PET-MAD-S 1.6 (machine-learned potential) gives 6H-zinc sulfide (started as P63mc (form 2)) an E − E(P63mc, form 1) of -0.52 meV per atom.